Within vdW-DF-cx, Cd4S3O (Cm, #8) (remark: doubtful: it includes the strain energy of another functional's geometry) is found to have a mixing enthalpy with respect to P63mc CdS and P63mc CdO of 47.11 meV per atom.